We ran PET-OMAD-S (machine-learned potential) on a neutral Sb-on-Se antisite in CuSbSe [Pnma] (24-atom cell, from the pure elements) and found that its formation energy is 1.0 eV.
We ran PBEsol on a neutral Vac<sub>Ge</sub> center in Ge1 Si1 Ti2 V2 [P4mm] (24-atom supercell, referenced to the pure elements) and found that its formation energy is 4.0 eV.